DFT results

Si: the Si(001) surface with 2 Cl and 2 H added, structure f8907c; PBEsol; energy difference ΔE with respect to the starting configuration -1.60 eV
HfO2: monoclinic HfO2 with 1 Ag, 1 C, 1 O and 1 H added, in charge state +2, structure 9c5c06; DFT (r2SCAN); energy difference ΔE with respect to the starting configuration -0.15 eV